formula	symmetry	case	functional	remark	result
substitutional Si on Ta sites at the (101̄2) twin boundary of WC-type TaN	-	1 solute atom per 0.69 nm²	PBEsol	not checked against measurements	segregation energy from a substitutional site in bulk TaN (negative if bound) (most stable site) -1.39 eV
clean GaN(101̄0) surface	-	ordered monolayer of the phosphonic acid C10H6F17O3P (R-PO(OH)2 → RPO3H* + H*, R = 1H,1H,2H,2H-perfluorodecyl, H* on a surface anion), 1-molecule cell, 2.03 molecules/nm²	rev-vdW-DF2	this kind of calculation missed its lab check; protons moved, so the layer isn't quite the equation's product	monolayer thickness (from the uncoated surface's top atom to the molecules', not counting H) 10.8 Å
Li on Ru's site in amorphous Ru70Ta30	-	mean over sites	r2SCAN	not checked against measurements; a learned potential made the glass	substitution energy (against bulk Li and bulk Ru) 0.56 eV
tungsten diffusing along a symmetric Σ3 (112)[11̄0] tilt grain boundary in BCC molybdenum	-	-	PBEsol	the same calculation in r2SCAN missed its lab check	segregation energy from its most stable site in bulk Mo (negative if bound) 0.01 eV
thermal atomic layer deposition of Ir by sequential exposure of Ir(100) to (η⁵-C₅H₅)Ir(C₂H₄)₂ and H₂	-	doses: 10 Pa for 2 s then 100 Pa for 10 s, with 5 s purges	a mean-field microkinetic model on r2SCAN+rVV10//rev-vdW-DF2 (worse than guessing on published processes)	this model missed its lab check; the model has no sink for the precursor's carbon, so any that stays limits growth; no sign that the precursor is stable	highest temperature of the ALD window (scanned from 50 to 400 °C) 400 °C
gaseous GaMe(OSiMe3)	-	name: methyl(trimethylsiloxo)gallium	binary-encounter-Bethe (BEB) theory on Hartree-Fock orbitals with an ωB97M-V threshold	this method missed its lab check	peak total electron-impact ionization cross section 19.0 Å²
the aqueous cleavage of the Si-O bond of Si(OH)3-OAs(OH)2 (a cluster model of arsenic-doped oxide) by HF2⁻ with NH4⁺	-	3 further explicit waters, etchant at 1 mol/L, its parts already together, associative path	PBE0-D3(BJ)/SMD//B3LYP-D4	this method missed its lab check	Gibbs energy of the reactant complex relative to the separated reactants (25 °C) 7.3 kJ/mol; Gibbs energy of the first transition state relative to the separated reactants (Si-F forms, 25 °C) 42.3 kJ/mol; Gibbs energy of the first intermediate relative to the separated reactants (adduct, 25 °C) 23.9 kJ/mol; Gibbs energy of the second transition state relative to the separated reactants (H transfer, 25 °C) 36.7 kJ/mol; Gibbs energy of the second intermediate relative to the separated reactants (adduct, 25 °C) 38.3 kJ/mol; Gibbs energy of the product complex relative to the separated reactants (25 °C) -7.3 kJ/mol
m-hafnium oxide	-	Lu_Hf–Nb_Hf complex, charge +1, spin 1/2, about C1 symmetry, nucleus: Hf with 7 O at 2.06 to 2.18 Å, 2.16 Å from the atom with the most spin	HSE06	the isotropic part lacks core polarization	principal ¹⁷⁷Hf hyperfine value (smallest in size) -15.5 MHz; principal ¹⁷⁷Hf hyperfine value (middle in size) -16.6 MHz; principal ¹⁷⁷Hf hyperfine value (largest in size) -18.2 MHz
surface reaction CCHCHCHO(ads) + O(ads) → CCHCHCO(ads) + OH(ads) on Pt(111)	-	-	RPBE//rev-vdW-DF2	not checked against measurements	reaction energy (each species adsorbed separately) -0.88 eV
the reaction CH3CH(CH3)OH* → CH3CH(CH2)OH* + H* on Ru(0001) precovered with 1.3 cod per nm²	-	1.59 nm² cell, cod: 1,5-cyclooctadiene	harmonic transition-state theory on optB88-vdW//rev-vdW-DF2	the same calculation in rev-vdW-DF2 missed its lab check on clean surfaces' barriers; may be too fast, as any rise to the separated fragments isn't counted	log10 of the forward rate constant in s⁻¹ (200 °C) 4.7; log10 of the forward rate constant in s⁻¹ (300 °C) 6.0; log10 of the forward rate constant in s⁻¹ (400 °C) 6.9
InAs (F-43m) with Hg on 3.12% of the In sites (5.6×10²⁰ cm⁻³)	-	periodic array of neutral dopants, at the undoped r2SCAN+rVV10 lattice, no spin-orbit coupling	r2SCAN	the same calculation in HSE06 missed its lab check	rise of the absorption edge (undoped host with as many holes in rigid bands) 0.396 eV; optical effective mass (undoped host with as many holes in rigid bands) 0.473 m_e; unscreened plasma energy (undoped host with as many holes in rigid bands) 1.27 eV
elementary step SiH₂I₂* → SiH₂I* + I* on CoSi(100) (Co/Si termination) precovered with 1.9 ethylcyclopentadienyl (EtCp) per nm²	-	in-plane cell area 1.56 nm²	harmonic transition-state theory on optB88-vdW//rev-vdW-DF2	the same calculation in rev-vdW-DF2 missed its lab check on clean surfaces' barriers; the barrier may be too low, as DFT didn't follow the whole path	log10 of the backward rate constant in s⁻¹ (300 °C, per site at unit coverages) 0.2; log10 of the reaction probability per collision from the gas (300 °C, if the layer doesn't block it) 0.0
free-standing SnO₂ in the rutile structure (P42/mnm, (110) slab, thickness = 6 cation layers)	-	2×1 cell, bare, doped with 2 N for O and 1 O vacancy per 43 Å² cell, dopants in the outermost cation layer	r2SCAN+rVV10	not checked against measurements	solution energy (taking up NH3 and giving off H2O) 1.820 eV per N; change on doping in the vacuum-level step (face near the dopants minus far face) -0.50 eV
a-In₂O₃	-	O atom (bonded to 3 In; 2.32 Å from the defect) at an O vacancy holding two H (charge +2; as one H on metal and a hydroxyl; the missing O was bonded to 4 In; nearest metals In at 2.1 Å, In at 2.1 Å, In at 2.4 Å, In at 2.6 Å and In at 3.5 Å)	HSE06 on r2SCAN geometries	such values missed their lab check; a learned potential made the glass	quadrupole coupling C_Q of ¹⁷O 5.73 MHz
Al2SbAs	P-4m2	Se on As's site, an ordered alloy	r2SCAN+rVV10 with HSE06 band edges	this method missed its lab check	highest stable charge 1 e; lowest stable charge 0.00 e
an O vacancy with added 2 H near the interface of SiO2 on Si(001) (model 2)	-	0.8 Å into the Si from interface 1	HSE06	one site in one model; not checked against measurements	binding energy (positive if bound) relative to 2 separate atoms of interstitial H 7.0 Å into the Si (Fermi level at the VBM of Si) 1.66 eV; binding energy (positive if bound) relative to 2 separate atoms of interstitial H 7.0 Å into the Si (Fermi level at mid-gap of Si) 2.79 eV; binding energy (positive if bound) relative to 2 separate atoms of interstitial H 7.0 Å into the Si (Fermi level at the CBM of Si) 2.47 eV
aluminum arsenide (AlAs)	F4̄3m	B on Al's site at the Al core of the 90° Shockley partial, Burgers vector 1/6⟨112⟩, line along ⟨110⟩, glide plane (111), core structure: glide set, with the double-period reconstruction, one defect per 16.1 Å of line	r2SCAN	not checked against measurements	transition level above the bulk valence band (+1/0, at the core) 0.83 eV
amorphous In-Ga-Zn oxide (In:Ga:Zn = 3:2:1)	-	O atom (bonded to 3 In; 3.12 Å from the defect) at an O vacancy holding one H (charge +1; as H on metal; the missing O was bonded to 2 In and 2 Ga; nearest metals Ga at 1.8 Å, Ga at 2.1 Å, In at 2.5 Å, In at 2.6 Å and In at 3.6 Å)	LAK on r2SCAN geometries	such values missed their lab check; a learned potential made the glass	quadrupole coupling C_Q of ¹⁷O 6.04 MHz
Ni_i in amorphous La₂O₃	-	charge +1 e, most stable site in each amorphous cell, cell-averaged	r2SCAN	this method missed its lab check; a learned potential made the glass	distance from Ni to its nearest atom 1.86 Å
amorphous In-Ga-Zn oxide (In:Ga:Zn = 10:1:1)	-	In atom (with a share of the trapped electrons; neighbours O at 2.14, 2.14, 2.17 and 2.20 Å; nearest metal Ga at 2.76 Å; 1.41 Å from the defect) at an O vacancy (charge 0; the missing O was bonded to 2 In, 1 Ga and 1 Zn; nearest metals In at 1.4 Å, Ga at 1.7 Å, In at 2.5 Å, Zn at 2.6 Å and In at 3.5 Å)	HSE06 on r2SCAN geometries	such values missed their lab check, which had only other elements; a learned potential made the glass; the sign means little, as η is near 1	quadrupole coupling C_Q of ¹¹⁵In -66 MHz; field-gradient asymmetry η 0.78
AlCl adlayer on the Al-terminated Ni₂Al₃(101̄1) surface	-	in-plane cell area 1.21 nm²	rev-vdW-DF2	lies above a mixture of thinner and denser layers in rev-vdW-DF2	work function (4.1 per nm²) 5.40 eV
(0001) face of β-Si₃N₄ bearing 6.0 NH₂ and 6.0 NH per 100 Å²	-	reaction N-Zr(NEtMe)3* + NH3 + NH3 → N-Zr(NH2)(NEtMe)2* + HNEtMe + NH3 (co-reactant's ligand exchange; following N-H* + Zr(NEtMe)4 → N-Zr(NEtMe)3* + HNEtMe; the grafted Zr is bonded to one NH and one NH2 of the surface), in-plane supercell area of 1.50 nm²	RPBE//r2SCAN+rVV10	r2SCAN+rVV10 missed its lab check on barriers; a higher saddle may lie on the way	activation barrier (from the adsorbed state) 1.42 eV; transition-state energy (relative to the separated reactants) 1.22 eV; reverse barrier (from the adsorbed products) 0.70 eV
[WOF₃(OH)(H₂O)]− in water	-	distorted octahedral, S = 1/2	B3LYP-D4/C-PCM with no outer waters	-	O-H bond length of the most positive H 0.971 Å; zero-point energy 120.8 kJ/mol; coordination number of W 6
unmodified aluminum (111)	-	ordered monolayer of the sulfonic acid C6H6O3S (R-SO3H → RSO3* + ½ H2, R = phenyl), 2-molecule cell, 4.15 molecules/nm²	r2SCAN+rVV10 on rev-vdW-DF2 geometries	not checked against measurements; a thicker slab binds a little more weakly	reaction energy per molecule (from the uncoated surface and the gas, negative if favourable) -2.28 eV